Computed values

Si–O bond cleavage in SiF3-OGe(OH)3 (a cluster model of SiGe oxide) by H3PO4 in aqueous solution (with 3 extra explicit water molecules and 1 M etchant, via an associative route) was studied in LC-ωPBE-D3(BJ)/SMD//B3LYP-D4 (remark: this method missed its lab check), where its Gibbs energy barrier at 25 °C (largest rise from the reactants or any minimum reached first) equals 40.6 kJ/mol and its log10 of the Eyring rate per bond in s⁻¹ (25 °C, 1 mol/L of etchant) equals 5.7.
the Si(NH2)2(OH)-OSiH3 + H2PO4⁻ reaction in water (Si–O cleavage, silicon oxynitride cluster model) (with 3 extra explicit water molecules and 1 M etchant, via an associative route) was studied in LC-ωPBE-D3(BJ)/SMD//B3LYP-D4 (remark: this method missed its lab check; probably overstates the barrier, as another protonated group would leave first), where its Gibbs energy barrier at 25 °C (largest rise from the reactants or any minimum reached first, even off the path) equals 62.5 kJ/mol and its log10 of the Eyring rate per bond in s⁻¹ (25 °C, 1 mol/L of etchant) equals 1.8.
Within LC-ωPBE-D3(BJ)/SMD//B3LYP-D4, Ge–Si bond oxidation in GeH(SiH3)(OH)-SiH3 (SiGe cluster model) by aqueous H2SO5 (3 additional explicit water molecules, 1 M preassociated etchant, single-step oxidation) (remark: this method missed its lab check; ωB97M-V's barriers for Ge and SiGe are far above those from measured etch rates) is found to have a Gibbs energy barrier at 25 °C (largest rise from the reactants or any minimum reached first) of 95.8 kJ/mol and a log10 of the Eyring rate per bond in s⁻¹ (25 °C, 1 mol/L of preassociated etchant) of -4.0.
Within r²SCAN-D4/SMD//B3LYP-D4, Zr-O bond breaking by HCl(aq) in ZrO2 modeled as a Zr(OH)2F-OZr(OH)3 cluster (3 more waters included explicitly, 1 mol dm⁻³ etchant with its components already associated, metal first takes up the new ligand) (remark: this method missed its lab check; the metal has fewer neighbors than in many solids, so may react far more easily than its film; the metal may hold too few waters; ωB97M-V's barriers on metals are below measured ones; forms with a further bridge, which can be much lower, were left out) is found to have a Gibbs energy barrier at 25 °C (largest rise from the reactants or any minimum reached first, even off the path) of 53.2 kJ/mol and a log10 of the Eyring rate per bond in s⁻¹ (25 °C, 1 mol/L of preassociated etchant) of 3.5.
the oxidative reaction of the HO2⁻ ion with the Ge–Ge linkage of GeH2(GeH3)–GeH3 (a molecular model of germanium) in aqueous medium (cluster-continuum, 1 added explicit waters, etchant at 1 M, single-step oxidative path) was studied in ωB97M-V/SMD//B3LYP-D4 (remark: this method missed its lab check; with so few waters the barrier may be far off; ωB97M-V's barriers for Ge and SiGe are far above those from measured etch rates), where its Gibbs energy barrier at 25 °C (largest rise from the reactants or any minimum reached first) equals 112.8 kJ/mol, its log10 of the Eyring rate per bond in s⁻¹ (25 °C, 1 mol/L of etchant) equals -7.0 and its log10 of the second-order Eyring rate constant per bond in L mol⁻¹ s⁻¹ (25 °C, dilute limit) equals -7.0.
Within LC-ωPBE-D3(BJ)/SMD//B3LYP-D4, the aqueous cleavage of the Si-O bond of Si(OH)3-OSi(NH2)3 (a cluster model of silicon oxynitride) by water (3 further explicit waters, in pure water, an alternative to the lowest path found, associative path) (remark: this method missed its lab check) is found to have a Gibbs energy barrier at 25 °C (largest rise from the reactants or any minimum reached first) of 75.5 kJ/mol.
Within r²SCAN-D4/SMD//B3LYP-D4, the H3PO4/H3O⁺-driven Si-O bond-breaking step of Si(OH)2-O within the strained SiO2 model ring Si(OH)2O(SiH2O)2, in water (1 M pre-complexed etchant, +3 explicit H2O, associative route) (remark: this method missed its lab check) is found to have a Gibbs energy barrier at 25 °C (largest rise from the reactants or any minimum reached first) of 64.6 kJ/mol and a log10 of the Eyring rate per bond in s⁻¹ (25 °C, 1 mol/L of preassociated etchant) of 1.5.
aqueous hydrolysis of the Si–O bond in the Hf silicate model cluster SiF3-OHf(OH)3 with the assistance of H3PO4 (3 extra explicit H2O, [etchant] = 1 M, associative alternative to the lowest pathway found) was studied in PBE0-D3(BJ)/SMD//B3LYP-D4 (remark: this method missed its lab check; rough, as a constrained structure stands in for a saddle; the metal has fewer neighbors than in many solids, so may react far more easily than its film; the metal may hold too few waters; forms with a further bridge, which can be much lower, were left out), where its Gibbs energy barrier at 25 °C (largest rise from the reactants or any minimum reached first) equals 46.8 kJ/mol.
Within ωB97M-V/SMD//B3LYP-D4, W-O bond breaking by HBr(aq) in WO3 modeled as a WO2(OH)-OWO2OH cluster (3 more waters included explicitly, 1 mol dm⁻³ etchant with its components already associated, metal first takes up the new ligand) (remark: this method missed its lab check; the metal has fewer neighbors than in many solids, so may react far more easily than its film; the metal may hold too few waters; ωB97M-V's barriers on metals are below measured ones; forms with a further bridge, which can be much lower, were left out) is found to have a Gibbs energy barrier at 25 °C (largest rise from the reactants or any minimum reached first) of 58.8 kJ/mol and a log10 of the Eyring rate per bond in s⁻¹ (25 °C, 1 mol/L of preassociated etchant) of 2.5.
water-induced Si–H bond rupture in SiH(GeH3)(OH)–H, a cluster model for SiGe, in aqueous solution (3 additional explicit water molecules, pure water, associative mechanism) was studied in r²SCAN-D4/SMD//B3LYP-D4 (remark: this method missed its lab check), where its Gibbs energy barrier at 25 °C (largest rise from the reactants or any minimum reached first) equals 79.9 kJ/mol and its log10 of the Eyring rate per bond in s⁻¹ (25 °C, in pure water) equals -1.2.
Ge–O bond cleavage in Ge(OH)-OGeOH (a cluster model of GeO) by H2O2 in aqueous solution with the reagent's O–O bond left intact (with 3 extra explicit water molecules and 1 M etchant, via an associative route) was studied in r²SCAN-D4/SMD//B3LYP-D4 (remark: this method missed its lab check), where its Gibbs energy barrier at 25 °C (largest rise from the reactants or any minimum reached first, even off the path) equals 37.0 kJ/mol and its log10 of the Eyring rate per bond in s⁻¹ (25 °C, 1 mol/L of etchant) equals 6.3.
Within r²SCAN-D4/SMD//B3LYP-D4, the aqueous oxidation of the Si-Si bond of SiF-Si across the dimer of a nine-atom cage cut from Si(100) and capped with H (a cluster model of silicon) by HO2⁻ (3 extra explicit H2O, [etchant] = 1 M, multistep oxidation pathway) (remark: this method missed its lab check; rough, as its top isn't a saddle) is found to have a Gibbs energy barrier at 25 °C (largest rise from the reactants or any minimum reached first) of 26.3 kJ/mol and a log10 of the Eyring rate per bond in s⁻¹ (25 °C, 1 mol/L of etchant) of 8.2.
the H3PO4-facilitated splitting of the Si–N linkage of SiF3-NHSi(NH2)3 (a molecular model of silicon nitride) by water in aqueous media (with 3 extra explicit water molecules and 1 M etchant, via an associative route) was studied in ωB97M-V/C-PCM//B3LYP-D4 (remark: this method missed its lab check; ωB97M-V's Si-N barriers are far below those from measured etch rates), where its Gibbs energy barrier at 25 °C (largest rise from the reactants or any minimum reached first) equals 28.0 kJ/mol and its log10 of the Eyring rate per bond in s⁻¹ (25 °C, 1 mol/L of etchant) equals 7.9.
Within ωB97M-V/C-PCM//B3LYP-D4, H3PO4-assisted hydrolysis of the Ge–Ge bond in the germanium cluster model GeH(GeH3)2-GeH3 in aqueous solution (direct reaction in 1 M etchant without forming an adduct, 3 extra explicit solvent waters) (remark: this method missed its lab check; rough, as its top isn't a saddle; ωB97M-V's barriers for Ge and SiGe are far above those from measured etch rates) is found to have a Gibbs energy barrier at 25 °C (largest rise from the reactants or any minimum reached first) of 207.4 kJ/mol and a log10 of the Eyring rate per bond in s⁻¹ (25 °C, 1 mol/L of etchant) of -23.5.
Within ωB97M-V/C-PCM//B3LYP-D4, Ga–O bond cleavage in GaF2(H2O)-OGa(OH)2(H2O) (a cluster model of Ga2O3) by H2O2 in aqueous solution with the reagent's O–O bond left intact (with 3 extra explicit water molecules and 1 M etchant, route where the new group first attaches to the metal) (remark: this method missed its lab check; the metal has fewer neighbors than in many solids, so may react far more easily than its film; the metal may hold too few waters; ωB97M-V's barriers on metals are below measured ones; forms with a further bridge, which can be much lower, were left out) is found to have a Gibbs energy barrier at 25 °C (largest rise from the reactants or any minimum reached first) of 42.2 kJ/mol and a log10 of the Eyring rate per bond in s⁻¹ (25 °C, 1 mol/L of etchant) of 5.4.
the aqueous cleavage of the Si-N bond of SiCl(OH)2-NHSiH3 (a cluster model of nitride with leftover Cl) by F⁻ (with 3 extra explicit water molecules and 1 M etchant, via an associative route) was studied in ωB97M-V/C-PCM//B3LYP-D4 (remark: this method missed its lab check; ωB97M-V's Si-N barriers are far below those from measured etch rates), where its Gibbs energy barrier at 25 °C (largest rise from the reactants or any minimum reached first) equals 79.8 kJ/mol and its log10 of the Eyring rate per bond in s⁻¹ (25 °C, 1 mol/L of etchant) equals -1.2.
the aqueous cleavage of the Si-O bond of Si(NH2)2(OH)-OSiH3 (a cluster model of silicon oxynitride) by water (3 further explicit waters, in pure water, a second alternative to the lowest path found, associative path) was studied in PBE0-D3(BJ)/SMD//B3LYP-D4 (remark: this method missed its lab check), where its Gibbs energy barrier at 25 °C (largest rise from the reactants or any minimum reached first) equals 69.8 kJ/mol.
Within DLPNO-CCSD(T)/CBS//B3LYP-D4 plus ωB97M-V/SMD solvation, the cleavage of the W–O bond by aqueous F⁻ in the WO2(OH)-OWO2OH cluster model of WO3 (with 3 extra explicit water molecules and 1 M etchant, route where the new group first attaches to the metal) (remark: this method missed its lab check; rough, as its top isn't a saddle; the metal has fewer neighbors than in many solids, so may react far more easily than its film; the metal may hold too few waters; ωB97M-V's barriers on metals are below measured ones; forms with a further bridge, which can be much lower, were left out) is found to have a Gibbs energy barrier at 25 °C (largest rise from the reactants or any minimum reached first) of 47.7 kJ/mol and a log10 of the Eyring rate per bond in s⁻¹ (25 °C, 1 mol/L of etchant) of 4.4.
Within LC-ωPBE-D3(BJ)/SMD//B3LYP-D4, acid hydrolysis of the Si–O bond in the SiO2 cluster model Si(OSiH3)F2-OSiH3 by aqueous H3O⁺ (microsolvated with 1 extra explicit H₂O, c(etchant) = 1 mol L⁻¹, associative mechanism, an alternative to the lowest path found) (remark: this method missed its lab check; with so few waters the barrier may be far off) is found to have a Gibbs energy barrier at 25 °C (largest rise from the reactants or any minimum reached first) of 109.9 kJ/mol.
Ga-N bond breaking by H3PO4(aq) in GaN modeled as a GaCl2(H2O)-NHGa(OH)2(H2O) cluster (with 3 extra explicit water molecules and 1 M etchant, route where the new group first attaches to the metal) was studied in r²SCAN-D4/SMD//B3LYP-D4 (remark: this method missed its lab check; the metal has fewer neighbors than in many solids, so may react far more easily than its film; the metal may hold too few waters; ωB97M-V's barriers on metals are below measured ones; forms with a further bridge, which can be much lower, were left out), where its Gibbs energy barrier at 25 °C (largest rise from the reactants or any minimum reached first) equals 59.3 kJ/mol and its log10 of the Eyring rate per bond in s⁻¹ (25 °C, 1 mol/L of etchant) equals 2.4.
Within ωB97M-V/C-PCM//B3LYP-D4, acid hydrolysis of the Ge–O bond in the GeO2 cluster model Ge(OGeH3)2(OH)-OGeH3 by aqueous H3O⁺ (with 3 extra explicit water molecules and 1 M etchant, via an associative route) (remark: this method missed its lab check; probably too high, as the hydronium must stay beside the bond) is found to have a Gibbs energy barrier at 25 °C (largest rise from the reactants or any minimum reached first) of 47.9 kJ/mol and a log10 of the Eyring rate per bond in s⁻¹ (25 °C, 1 mol/L of etchant) of 4.4.
the cleavage of the Hf–O bond by aqueous F⁻ in the Hf(OH)3-OHf(OH)3 cluster model of HfO2 (explicit solvation by 6 extra H2O, etchant conc. 1 M, alternate mechanism to the lowest found, via initial addition of the new ligand to the metal) was studied in r²SCAN-D4/SMD//B3LYP-D4 (remark: this method missed its lab check; the metal has fewer neighbors than in many solids, so may react far more easily than its film; the metal may hold too few waters; ωB97M-V's barriers on metals are below measured ones; forms with a further bridge, which can be much lower, were left out), where its Gibbs energy barrier at 25 °C (largest rise from the reactants or any minimum reached first) equals 55.6 kJ/mol.
the aqueous cleavage of the Si-O bond of Si(OH)3-OAs(OH)2 (a cluster model of arsenic-doped oxide) by HF with H3PO4 (1 M pre-complexed etchant, +3 explicit H2O, associative route) was studied in ωB97M-V/SMD//B3LYP-D4 (remark: this method missed its lab check), where its Gibbs energy barrier at 25 °C (largest rise from the reactants or any minimum reached first) equals 52.3 kJ/mol and its log10 of the Eyring rate per bond in s⁻¹ (25 °C, 1 mol/L of preassociated etchant) equals 3.6.
the aqueous cleavage of the Si-N bond of Si(NH2)(OH)2-NH2 (a cluster model of silicon nitride) by HF with H3PO4 (3 further explicit waters, etchant at 1 mol/L, its parts already together, associative path) was studied in ωB97M-V/C-PCM//B3LYP-D4 (remark: this method missed its lab check; ωB97M-V's Si-N barriers are far below those from measured etch rates), where its Gibbs energy barrier at 25 °C (largest rise from the reactants or any minimum reached first) equals 68.1 kJ/mol and its log10 of the Eyring rate per bond in s⁻¹ (25 °C, 1 mol/L of preassociated etchant) equals 0.9.
Within ωB97M-V/C-PCM//B3LYP-D4, the aqueous cleavage of the Si-O bond of Si(OH)F2-OH by F⁻ (3 further explicit waters, etchant at 1 mol/L, an alternative to the lowest path found, associative path) (remark: this method missed its lab check) is found to have a Gibbs energy barrier at 25 °C (largest rise from the reactants or any minimum reached first) of 94.8 kJ/mol.
the aqueous cleavage of the Si-Si bond of Si(OH)F-Si on an edge of a ten-atom cage cut from silicon and capped with H, as on a (100) face (a cluster model of silicon) by acid hydrolysis with H3O⁺ (3 further explicit waters, etchant at 1 mol/L, an alternative to the lowest path found, direct path with no adduct) was studied in ωB97M-V/SMD//B3LYP-D4 (remark: this method missed its lab check; probably too high, as the hydronium must stay beside the bond), where its Gibbs energy barrier at 25 °C (largest rise from the reactants or any minimum reached first) equals 124.9 kJ/mol.
the SiH3-SiH3 silicon cluster model with its Si-Si bond oxidized by HO2⁻ in aqueous solution (4 extra explicit H2O, [etchant] = 1 M, multistep oxidation pathway) was studied in LC-ωPBE-D3(BJ)/SMD//B3LYP-D4 (remark: this method missed its lab check), where its Gibbs energy barrier at 25 °C (largest rise from the reactants or any minimum reached first) equals 87.6 kJ/mol and its log10 of the Eyring rate per bond in s⁻¹ (25 °C, 1 mol/L of etchant) equals -2.6.
Within ωB97M-V/C-PCM//B3LYP-D4, water-induced Si–C bond rupture in a low-κ organosilicate modeled as a SiF3-CH3 cluster in aqueous solution (6 additional explicit water molecules, pure water, associative mechanism) (remark: this method missed its lab check) is found to have a Gibbs energy barrier at 25 °C (largest rise from the reactants or any minimum reached first) of 149.3 kJ/mol and a log10 of the Eyring rate per bond in s⁻¹ (25 °C, in pure water) of -13.4.
Si-Si scission by NH2O⁻(aq) (Si model cluster: SiH2(OH)-SiH3) (3 extra explicit H2O, [etchant] = 1 M, associative alternative to the lowest pathway found) was studied in ωB97M-V/SMD//B3LYP-D4 (remark: this method missed its lab check), where its Gibbs energy barrier at 25 °C (largest rise from the reactants or any minimum reached first) equals 28.7 kJ/mol.
the Si-Si bond oxidation of SiH(OSiH3)(SiH3)-SiH3 (cluster model of silicon's native oxide) by H2O2 with NH3 in aqueous solution (microsolvated by 3 additional waters, 1 M etchant with its components preassociated, oxidation via a stepwise route) was studied in ωB97M-V/C-PCM//B3LYP-D4 (remark: this method missed its lab check), where its Gibbs energy barrier at 25 °C (largest rise from the reactants or any minimum reached first) equals 55.9 kJ/mol and its log10 of the Eyring rate per bond in s⁻¹ (25 °C, 1 mol/L of preassociated etchant) equals 3.0.
Within PBE0-D3(BJ)/SMD//B3LYP-D4, Si–O bond breaking mediated by two HF in the SiO2 model compound Si(OSiH3)(OH)F-OSiH3 in water (1 M pre-complexed etchant, +3 explicit H2O, associative route) (remark: this method missed its lab check) is found to have a Gibbs energy barrier at 25 °C (largest rise from the reactants or any minimum reached first) of 54.0 kJ/mol and a log10 of the Eyring rate per bond in s⁻¹ (25 °C, 1 mol/L of preassociated etchant) of 3.3.
the Ti-N bond-breaking reaction in wet etching of an oxidized titanium nitride surface (modeled as the cluster TiF3-NH2) by aqueous OH⁻ (microsolvated by 3 additional H2O, c(etchant) = 1 mol/L, bond hydrolysis) was studied in PBE0-D3(BJ)/SMD//B3LYP-D4 (remark: this method missed its lab check; the metal has fewer neighbors than in many solids, so may react far more easily than its film; the metal may hold too few waters; ωB97M-V's barriers on metals are below measured ones), where its Gibbs energy barrier at 25 °C (largest rise from the reactants or any minimum reached first) equals 33.5 kJ/mol and its log10 of the Eyring rate per bond in s⁻¹ (25 °C, 1 mol/L of etchant) equals 6.9.